{"formula": "Sr4SbAs", "sg": "P4/mmm, #123", "xc": "WC", "DOS near EF (about ±0.4 eV) [states/eV per atom]": 0.966}
{"formula": "orthorhombic PdS2", "xc": "LDA", "DOS near EF (about ±0.4 eV) [states/eV per atom]": 0.202}
{"formula": "Sr3HfFeRuO9", "sg": "P3m1, #156", "xc": "LDA", "DOS near EF (about ±0.4 eV) [states/eV per atom]": 0.368, "spin polarization near the Fermi level [%]": -8.63, "maximum local spin moment [μ_B]": 1.503}
{"formula": "delta-AuSn", "sg": "P63/mmc, #194", "case": "gold-site iron, 1 in 16", "xc": "HSEsol", "DOS near EF (about ±0.4 eV) [states/eV per atom]": 0.284, "spin polarization near the Fermi level [%]": -4.66, "total magnetization of the cell [μ_B]": 2.971, "maximum local spin moment [μ_B]": 3.129}
{"formula": "Ru-Ir-Co compound Ru2IrCo4", "sg": "Cm, #8", "xc": "MVS", "DOS near EF (about ±0.4 eV) [states/eV per atom]": 1.092, "spin polarization near the Fermi level [%]": -35.80, "maximum local spin moment [μ_B]": 1.966}
{"formula": "iron silicide Fe3Si", "sg": "Fm-3m, #225", "case": "iron-site sodium (next to 4 Fe and 4 Si), 1 in 24", "xc": "r²SCAN", "DOS near EF (about ±0.4 eV) [states/eV per atom]": 0.638, "spin polarization near the Fermi level [%]": -39.00, "total magnetization of the cell [μ_B]": 52.39, "maximum local spin moment [μ_B]": 2.714}
{"formula": "W-Rh compound WRh3", "sg": "P63/mmc, #194", "xc": "TASK", "DOS near EF (about ±0.4 eV) [states/eV per atom]": 0.665}
{"formula": "SnSeTe", "sg": "Pnma, #62", "xc": "PBEsol+D3(BJ)", "DOS near EF (about ±0.4 eV) [states/eV per atom]": 0.249}
{"formula": "nickel bismuth telluride NiBiTe", "sg": "Pmn21, #31", "case": "nickel-site cobalt, 1 in 8", "xc": "optB86b-vdW", "DOS near EF (about ±0.4 eV) [states/eV per atom]": 0.553}
{"formula": "Pd-Au-Cu compound Pd5AuCu2", "sg": "I4/mmm, #139", "case": "copper-site cadmium, 25% Cd", "xc": "r²SCAN+SOC", "DOS near EF (about ±0.4 eV) [states/eV per atom]": 0.771}
{"formula": "Ta3TiC3Si", "sg": "Cm", "xc": "r²SCAN", "DOS near EF (about ±0.4 eV) [states/eV per atom]": 0.307}
{"formula": "tantalum tungsten carbide Ta3WC3", "sg": "R3m, #160", "case": "neutral tungsten self-interstitial, 28-atom cell", "xc": "HISS", "DOS near EF (about ±0.4 eV) [states/eV per atom]": 0.297}
{"formula": "Ca-La-Al compound Ca2LaAl9", "sg": "C2/m, #12", "case": "neutral lanthanum self-interstitial, 36-atom cell", "xc": "HSE", "DOS near EF (about ±0.4 eV) [states/eV per atom]": 0.355}
{"formula": "La-Pd-Pb compound La2Pd2Pb", "sg": "P4/mbm, #127", "xc": "GAM", "DOS near EF (about ±0.4 eV) [states/eV per atom]": 0.752}
{"formula": "L12 CrPt3", "sg": "Pm-3m, #221", "case": "platinum-site iridium, 1 in 24", "xc": "r²SCAN+rVV10", "remark": "doubtful", "DOS near EF (about ±0.4 eV) [states/eV per atom]": 1.068, "spin polarization near the Fermi level [%]": 49.02, "total magnetization of the cell [μ_B]": 22.77, "maximum local spin moment [μ_B]": 3.156}
{"formula": "Sn3Ge2Se10", "sg": "P-3m1, #164", "case": "tin-site lead (site 2 of 2), 1 in 9", "xc": "HSE", "DOS near EF (about ±0.4 eV) [states/eV per atom]": 0.249}